Hf$_{6}$Al$_{2}$PN (space group C2/m)
functional: PET-OMat-S (machine-learned potential)
mean atomic volume: 18.3 Å³ per atom

Cs$_{2}$LiNF$_{6}$ (space group Fm$\bar{3}$m), at 9 GPa
functional: HSE06
softest optical mode frequency at q = 0 (negative if unstable): -424.2 cm⁻¹

PbNiC$_{2}$O$_{6}$ (space group R$\bar{3}$m), at 7.5 GPa
functional: PBEsol
magnetic moment per atom: 0.20 Bohr magnetons per atom

vanadium tribromide (space group C2/m), nonmagnetic calculation
functional: HSE06+D3(BJ)
mean atomic volume: 23.9 Å³ per atom

TiLiAu (space group I4mm)
functional: PBEsol
remark: not the ground state
calculated energy gap: 0.00 eV

CdMg$_{5}$S$_{6}$ (space group P3m1)
functional: r2SCAN
mean atomic volume: 23.1 Å³ per atom

ordered Sn$_{2}$CTe$_{0.5}$Se$_{0.5}$ (space group P$\bar{6}$m2)
functional: HSE06
density of states N(E) averaged over approximately E$_{F}$ ± 0.2 eV: 0.308 states/eV per atom

La4Ag2InGa (space group R-3m)
functional: HSE06
remark: doubtful: it includes the strain energy of another functional's geometry
formation energy per atom: -0.48 eV atom⁻¹

HfWB$_{2}$ (space group Amm2)
functional: r2SCAN
mean atomic volume: 11.4 Å³ per atom

PtAgCuAl (space group Pmmm), ε$_{biax}$ = +0.8% in the (001) plane
functional: SCAN
calculated energy gap: 0.00 eV

chromium diantimonide (space group Pnn2), [100] axis strained uniaxially by +1%
functional: PBEsol
a-axis lattice constant: 6.006 Å
unit cell dimension b: 6.780 Å
lattice parameter c: 3.241 Å
ρ$_{calc}$: 7.435 g/cc
mean distance to the closest neighbouring atom: 2.659 Å
d$_{min}$(Cr–first shell): 2.659 Å
experimental value: unstrained CrSb2 (loellingite, Pnnm): density 7.25 g/cm³ (80 K)

W$_{3}$Se$_{3}$S$_{2}$Te (space group Cm), under +6.75% shear between [100] and [010]
functional: r²SCAN+rVV10
electron effective mass: 0.62 m_e